Computed values

PBEsol+DMFT at 600 K with a fixed double counting, paramagnetic gives nickel titanium nitride (NiTi7N8) (P21/m, #11) (double counting: fixed, bands: pbesol, kelvin: 600) an Eg (DMFT, paramagnetic) of 0.0 eV, a mass renormalisation factor within DMFT of 2.21, a DMFT Sommerfeld coefficient Cel/T per formula unit of 60.4 mJ/(mol K²), a largest long-lived local moment of the paramagnet along a single axis from dynamical mean-field theory of 0.63 μB and a largest instantaneous local magnetic moment along one axis from DMFT of 1.45 μB. r2SCAN+DMFT at 600 K with a fixed double counting, paramagnetic predicts that CoPd7As2 (I4/mmm) (double counting: fixed, bands: r2scan, kelvin: 600) has an Eg (DMFT, paramagnetic) of 0.0 eV, a largest long-lived local moment of the paramagnet along a single axis from dynamical mean-field theory of 1.88 μB and a largest instantaneous local magnetic moment along one axis from DMFT of 1.97 μB. r2SCAN+DMFT at 600 K with a fixed double counting, paramagnetic gives Zr4Mn6InGa intermetallic (P-3m1, #164) (double counting: fixed, bands: r2scan, kelvin: 600) an Eg (DMFT, paramagnetic) of 0.0 eV, a long-time μ_loc (DMFT) of 2.07 μB and an equal-time local moment from DMFT of 2.83 μB. r2SCAN+DMFT at 600 K with a fixed double counting, paramagnetic gives NbFeBe4 (F-43m) (double counting: fixed, bands: r2scan, kelvin: 600) an Eg (DMFT, paramagnetic) of 0.0 eV, a mass renormalisation factor within DMFT of 1.19, a DMFT Sommerfeld coefficient Cel/T per formula unit of 7.3 mJ/(mol K²), a largest long-lived local moment of the paramagnet along a single axis from dynamical mean-field theory of 0.16 μB and a largest instantaneous local magnetic moment along one axis from DMFT of 1.74 μB. r2SCAN+DMFT at 600 K with a fixed double counting, paramagnetic gives copper titanium sulfide (Cu4Ti3S6) (P21/m, #11) (double counting: fixed, bands: r2scan, kelvin: 600) an Eg (DMFT, paramagnetic) of 0.0 eV, a largest long-lived local moment of the paramagnet along a single axis from dynamical mean-field theory of 0.72 μB and a largest instantaneous local magnetic moment along one axis from DMFT of 1.65 μB. PBEsol+DMFT at 600 K with J = 0.35 eV and a fixed double counting, paramagnetic gives niobium chromium carbide (NbCrC2) (R-3m, #166) (j: 0.35, double counting: fixed, bands: pbesol, kelvin: 600) an Eg (DMFT, paramagnetic) of 0.0 eV, a mass renormalisation factor within DMFT of 1.50, a DMFT Sommerfeld coefficient Cel/T per formula unit of 12.4 mJ/(mol K²), a largest long-lived local moment of the paramagnet along a single axis from dynamical mean-field theory of 0.60 μB and a largest instantaneous local magnetic moment along one axis from DMFT of 1.85 μB. PBEsol+DMFT at 600 K with a fixed double counting, paramagnetic predicts that scandium cobalt silicide (ScCo5Si2) (P4/mmm, #123) (double counting: fixed, bands: pbesol, kelvin: 600) has an Eg (DMFT, paramagnetic) of 0.0 eV, a mass renormalisation factor within DMFT of 2.58, a DMFT Sommerfeld coefficient Cel/T per formula unit of 96.9 mJ/(mol K²), a largest long-lived local moment of the paramagnet along a single axis from dynamical mean-field theory of 1.19 μB and a largest instantaneous local magnetic moment along one axis from DMFT of 1.69 μB. r2SCAN+DMFT at 600 K with a fixed double counting, paramagnetic gives titanium tantalum carbide (TiTa3C4) (Pm-3m, #221) an Eg (DMFT, paramagnetic) of 0.0 eV, a mass renormalisation factor within DMFT of 1.03, a DMFT Sommerfeld coefficient Cel/T per formula unit of 5.4 mJ/(mol K²), a largest instantaneous local magnetic moment along one axis from DMFT of 1.48 μB and a largest long-lived local moment of the paramagnet along a single axis from dynamical mean-field theory of 0.01 μB.